First-principles data

At the r²SCAN+rVV10 level, Ta(NMe2)5 adsorbed on bare RuAl(110) (adsorbed without dissociation, 1.00/nm²) (remark: at best metastable, as a reacted form is lower in r2SCAN+rVV10) shows a largest Δr(C–N) upon adsorption of 0.027 Å.